AsCCsLuSc (Pmm2, orthorhombic) by PBEsol -> energy relative to the P4mm order -5.092 meV/atom